Simulation summary

DFT-r2SCAN predicts that an O atom (bonded to 3 Ga and 1 Zn; 2.46 Å from the defect) at an O vacancy holding one H (charge -1; as H on metal; the missing O was bonded to 1 Ga and 3 Zn; nearest metals Zn at 2.0 Å, Ga at 2.0 Å, In at 2.1 Å, Zn at 2.8 Å and Ga at 2.9 Å) in a-InGaZnO4 model prepared by cooling at 3 K/ps (remark: such values missed their lab check; a learned potential made the glass; metals trap two of the electrons, and in HSE06 such forms are almost never as stable as charge +1) has a ¹⁷O quadrupole coupling C_Q (eQV_zz/h) of -3.11 MHz and a quadrupolar asymmetry parameter η_Q of 0.21.